Simulation summary

| crystal | space group | functional | manganese electric field gradient (Vzz) [×10²¹ V/m²] | EFG asymmetry parameter η at the Mn site | size of the Mn NMR quadrupolar coupling CQ [MHz] | highest zero-field quadrupole resonance frequency of the Mn nuclei [MHz] |
|---|---|---|---|---|---|---|
| orthorhombic Mn-Rh-In compound MnRh3In2 | Cmmm, #65 | r²SCAN | 0.49 | 0.22 | 3.88 | 1.15 |